PBEsol gives wz-GaN:Zn,Hf with 4.17% Zn and 4.17% Hf as percentages of all cation sites (zero stress, one Ga<sub>44</sub>Zn<sub>2</sub>Hf<sub>2</sub>N<sub>48</sub> special quasirandom structure (SQS), single-domain) (remark: the same calculation in r2SCAN+rVV10 missed its lab check) a piezoelectric charge constant d33 of 3.3 pm/V, a piezoelectric charge constant d31 of -1.7 pm/V, a piezoelectric charge constant d15 of -3.3 pm/V and an effective piezoelectric coefficient d33,f of a clamped film along c of 2.39 pm/V.
HSE06 ΔSCF on r2SCAN+rVV10 geometries predicts that a surface O atom (bonded to H and Ga; accepting 2 H bonds from O, donating an H bond to O; 0.2 Å below the surface's top heavy atom; one of 6 alike) of hydroxylated β-Ga<sub>2</sub>O<sub>3</sub>(010) at a terminal OH coverage of 5.8 nm⁻² and a bridging OH coverage of 5.8 nm⁻² (remark: its lab check passed, but had no case like this) has an O 1s CEBE (vs. vacuum, calibrated to one measured line) of 536.29 eV and a binding energy offset of the oxygen 1s photoemission peak from the substrate's own peak of 0.53 eV.
r2SCAN+rVV10 gives a Pca2_1-phase HfO<sub>2</sub>(001) slab between two TaN(001) contacts held at the same potential (8 cation planes thick, rock-salt TaN strained to fit the film, abrupt single-domain model, polarization counted from cubic fluorite, at the interface that the polarization points away from) (remark: not checked against measurements; the electrode is strained by up to 6.4%; an electrode reconstructed) an areal density of contacts between oxygen in the film and tantalum in the electrode of 7.6 per nm², a length of the shortest contact between oxygen in the film and tantalum in the electrode of 1.93 Å, an average length of interfacial contacts between O atoms of the film and Ta atoms of the electrode of 1.99 Å, an areal density of contacts between hafnium in the film and nitrogen in the electrode of 1.9 per nm², a length of the shortest contact between hafnium in the film and nitrogen in the electrode of 2.48 Å and an average length of interfacial contacts between Hf atoms of the film and N atoms of the electrode of 2.48 Å.
CCSD(T)//ωB97X-D3(BJ) gives the reaction CoOBr(g) + e⁻ → CoBr⁺(g) + O(g) + 2e⁻ (remark: not checked against measurements; a large triples correction) an E<sub>th</sub> (thermochemical, 0 K) of 12.96 eV.
optB88-vdW//rev-vdW-DF2 gives the reaction C2H5* → CH3* + CH2* on Ru(10-15) (remark: not checked against measurements) a reaction energy with each species adsorbed separately of -0.21 eV.
r2SCAN + T-matrix and Boltzmann transport gives Au on Al's site in wurtzite AlN (space group P63mc) (charge +1, 3 unpaired electrons, no free-carrier scattering, 1e20 defects/cm³, averaged over directions) (remark: this method missed its lab check on dopants that give free carriers; the defect's scattering is probably a little low; leaves out scattering by the defect's spin or reorientation) a 200 K lattice thermal conductivity of 140 W/m-K, a 400 K lattice thermal conductivity of 96.5 W/m-K and a 600 K lattice thermal conductivity of 72.4 W/m-K.
CCSD(T)//ωB97X-D3(BJ) predicts that the gas-phase dissociative electron attachment e⁻ + NtBu → (CH3)2CN + CH3⁻ (parent molecule: tert-butylnitrene) (remark: not checked against measurements) has an E<sub>th</sub> (thermochemical, 0 K) of 0.70 eV.
r2SCAN gives a Ga atom (bonded to 4 O at 1.82 to 1.86 Å) (the higher in coupling of 2 such) in amorphous In-Ga-Zn-O (In:Ga:Zn = 1:3:2) (quenched structure 2, no defects) (remark: such values missed their lab check; a learned potential made the glass; the sign means little, as η is near 1) a ⁷¹Ga NMR quadrupolar coupling parameter C_Q of 13.2 MHz and a quadrupole asymmetry parameter η of 0.95.
r2SCAN+rVV10 predicts that Ca-Ta co-doped m-ZrO<sub>2</sub> (P21/c), 3.12 cat% Ca and 6.25 cat% Ta (unstressed, disorder represented by a single Zr<sub>29</sub>Ta<sub>2</sub>CaO<sub>64</sub> quasirandom cell) has a monoclinic angle β of 99.1 ° and a cell volume per cation of 34.93 Å3.
r2SCAN predicts that an In atom (bonded to 5 O at 2.06 to 2.40 Å) in amorphous InGaZnO<sub>4</sub> with a low mass density of 4.75 g cm⁻³ (quenched structure 5, no defects) (remark: such values missed their lab check, which had only other elements; a learned potential made the glass) has a nuclear quadrupole interaction constant C_Q(¹¹⁵In) of 162 MHz and a quadrupole asymmetry parameter η of 0.26.
DD-PBE0 on r2SCAN geometries predicts that a single Na atom inserted into an organosilicate glass network (SiCOH) with a 2:3 ratio of methyl groups to Si atoms (net charge 0, mean of per-cell minimum-energy sites) (remark: not checked against measurements; the glass is a bond-switching model; charge or spin leaves the guest in some cells) has a solution energy relative to a free Na atom of 0.32 eV.
HSE06 ΔSCF predicts that an O atom (bonded to 4 Hf at 2.10 to 2.24 Å; 4.9 Å into the amorphous HfO2 from the SiO2/HfO2 interface nearest the channel's upper face) in a stack of HfO<sub>2</sub>/SiO<sub>2</sub> dielectric stack on the (001) surface of Si<sub>0.75</sub>Ge<sub>0.25</sub> constrained in plane to the Si lattice constant (remark: atoms' shifts narrowly missed their lab check; one small model of the interface; the alloy is an ordered stand-in; includes this model's interface dipole) has an O 1s core-level shift relative to the mean binding energy inside the amorphous SiO<sub>2</sub> on the channel's top face of -1.04 eV.
r2SCAN+rVV10//rev-vdW-DF2 predicts that Ti(CH3)2Cp adsorbed on Si/Ti-terminated C54-TiSi2(131) (axes a < b < c) (remark: the same calculation in rev-vdW-DF2 missed its lab check) has a formation energy w.r.t. Ti(s) + CH<sub>4</sub>(g) + H<sub>2</sub>(g) of 3.99 eV.
DD-RSH-CAM + a hydrogenic model with r2SCAN's band mass predicts that interstitial Si in wurtzite InN (space group P63mc) (remark: an unsure finite-size correction; a lower state may be missing; this method missed its lab check) has a (1+/0) level relative to the valence band maximum of 0.68 eV and a (1+/0) level's depth below the conduction band minimum of 0.00 eV.
ωB97X-D3(BJ) predicts that the prereactive complex in the gas-phase abstraction reaction of RuF5 with SiCl3 forming RuF4 and SiCl3F (quintet) has a Ru-F bond length (bond that breaks during the reaction) of 1.87 Å, a Mayer bond order of the reaction's scissile Ru–F bond of 0.73, a d(Si–F) for the bond formed by the reaction of 2.59 Å and a Mayer bond order (MBO) of the Si–F bond created during the reaction of 0.09.
TASK predicts that oxygen vacancy (V_O) close to the interface between amorphous SiO<sub>2</sub> and amorphous InGaZnO<sub>4</sub> (3.3 Å from interface 1 on the amorphous InGaZnO<sub>4</sub> side) (remark: one site in one model; the glass itself may hold the carrier; includes a wider rearrangement of the stack; a lower structure may be missing; the same calculation in HSE06 missed its lab check) has a (+2/0) charge transition level above the a-InGaZnO<sub>4</sub> VBM of 2.14 eV.
PBE0-D3(BJ)//ωB97X-D3(BJ) gives gaseous WF3Cl2 (name: dichlorotrifluorotungsten) (remark: not checked against measurements) a vertical IP of 9.18 eV, an IE_ad of 8.71 eV, a vertical electron affinity of 2.21 eV, an adiabatic electron affinity of 2.87 eV and a VDE (anion) of 3.38 eV.
r2SCAN gives a freestanding (100) thin film (t = 1.16 nm) of cubic iridium (space group Fm-3m, No. 225) (6 atomic planes, ordered array of 6.7 Cl adatoms per nm² on the upper surface, at 300 K, current flow in the [011] direction, resolved by projecting onto atom-centered spheres) a relative contribution of adsorbed chlorine to the ballistic conductance of 1.3 %, a proportion of the total ballistic conductance G<sub>bal</sub> in atomic plane 1, counting from the top of 17.7 %, a proportion of the total ballistic conductance G<sub>bal</sub> in atomic plane 2, counting from the top of 14.4 %, a proportion of the total ballistic conductance G<sub>bal</sub> in atomic plane 3, counting from the top of 14.8 %, a proportion of the total ballistic conductance G<sub>bal</sub> in atomic plane 4, counting from the top of 16.0 % and a proportion of the total ballistic conductance G<sub>bal</sub> in atomic plane 5, counting from the top of 16.8 %.
r2SCAN + a Boltzmann size-effect model gives CsCl-type ruthenium monoaluminide ((111) single crystal, transport along [10-1], fully diffuse surface scattering (p = 0)) (remark: not checked against measurements; its bulk resistivity comes from a calculation that missed its lab check) a 295 K resistivity of a 5 nm-thick film of 13.2 μΩ cm, a 295 K resistivity of a 10 nm-thick film of 9.98 μΩ cm and a 295 K resistivity of a 20 nm-thick film of 8.25 μΩ cm.
LDA predicts that a 5-layer stack of WSe2 in AbA BaB CbC BaB AbA stacking (stacking sequence read from the bottom up, capital letters denote anions) (remark: not checked against measurements) has an interlayer distance between the facing atomic planes of layers 1 and 2 from the bottom of 3.065 Å, an interlayer distance between the facing atomic planes of layers 2 and 3 from the bottom of 3.091 Å, an interlayer distance between the facing atomic planes of layers 3 and 4 from the bottom of 3.091 Å and an interlayer distance between the facing atomic planes of layers 4 and 5 from the bottom of 3.065 Å.
r2SCAN predicts that wurtzite ZnO ((0001) film at -2% biaxial strain) (remark: not checked against measurements) has an open-circuit LA velocity along c, v<sub>L</sub>^D of 6.88 km s⁻¹.
r2SCAN+rVV10 predicts that a short-circuited Pd(001)/BaTiO<sub>3</sub>(001)/Pd(001) capacitor with a tetragonal P4mm film (16 cation planes thick, ending in TiO2 below and BaO above, fcc Pd strained to fit the film, abrupt single-domain model, polarized toward the top interface, reached by spontaneous reversal from the opposite polarity, at the interface that the polarization points away from) (remark: not checked against measurements) has an areal density of contacts between oxygen in the film and palladium in the electrode of 12.7 per nm², a length of the shortest contact between oxygen in the film and palladium in the electrode of 2.12 Å, an average length of interfacial contacts between O atoms of the film and Pd atoms of the electrode of 2.12 Å, an areal density of contacts between titanium in the film and palladium in the electrode of 25.4 per nm², a length of the shortest contact between titanium in the film and palladium in the electrode of 2.98 Å and an average length of interfacial contacts between Ti atoms of the film and Pd atoms of the electrode of 2.98 Å.
r2SCAN gives tetragonal (P42/nmc) HfO2 with Ti on 6.25% of the cation sites (clamped to the polar phase's (001) plane at -2% biaxial strain, in its own lowest orientation, one quasi-random Hf30Ti2O64 cell) (remark: not checked against measurements; the tetragonal cell is distorted, and is tetragonal only on average) a pseudocubic lattice parameter, shortest axis of 4.911 Å, an intermediate edge length of the pseudocubic cell of 5.137 Å and a longest pseudocubic lattice parameter of 5.260 Å.
ωB97M-V//ωB97X-D3(BJ) gives gaseous Nb(OH)4⁻ (anion of: tetrahydroxoniobium) a ground-state multiplicity of 1.